{"compound": "IrTi7", "space_group": "Fm-3m", "method": "r²SCAN", "remark": "doubtful: the average over energy may be far from the value at the Fermi level itself, and can even change the other way", "density of states within about 0.2 eV of the Fermi level [states/eV per atom]": 1.767}
{"compound": "TaSi3C4", "space_group": "Amm2", "method": "r²SCAN", "density of states within about 0.2 eV of the Fermi level [states/eV per atom]": 0.236, "shear modulus (Hill average) [GPa]": 125.2, "Young's modulus (Hill average) [GPa]": 313.6, "Poisson's ratio (Hill average)": 0.252, "longitudinal speed of sound in a polycrystal [km/s]": 8.134, "transverse speed of sound in a polycrystal [km/s]": 4.682}
{"compound": "Zr2Ti2Ge3", "space_group": "C2/m", "method": "SCAN", "density of states within about 0.2 eV of the Fermi level [states/eV per atom]": 0.604}
{"compound": "RuYF6", "space_group": "R-3m", "method": "PBEsol", "density of states within about 0.2 eV of the Fermi level [states/eV per atom]": 0.862, "spin polarisation near the Fermi level [%]": -99.81, "largest spin moment on one atom [μB]": 0.679}
{"compound": "CoPtNi2Ag4", "space_group": "I4mm", "method": "optB88-vdW", "density of states within about 0.2 eV of the Fermi level [states/eV per atom]": 1.152, "spin polarisation near the Fermi level [%]": -60.94, "largest spin moment on one atom [μB]": 1.772}
{"compound": "SrLaRu2Pb2", "space_group": "P4mm", "system": "on the lattice of SrLaRu2Ge2", "method": "AM05+SOC", "density of states within about 0.2 eV of the Fermi level [states/eV per atom]": 0.941}
{"compound": "Mn2NiGa3", "space_group": "P4/mmm", "method": "vdW-DF-cx", "density of states within about 0.2 eV of the Fermi level [states/eV per atom]": 0.476, "spin polarisation near the Fermi level [%]": -20.74, "largest spin moment on one atom [μB]": 2.278}
{"compound": "TiV2CrN4", "space_group": "Cmmm", "method": "optB88-vdW", "remark": "doubtful", "density of states within about 0.2 eV of the Fermi level [states/eV per atom]": 0.799, "spin polarisation near the Fermi level [%]": -5.98, "largest spin moment on one atom [μB]": 1.778}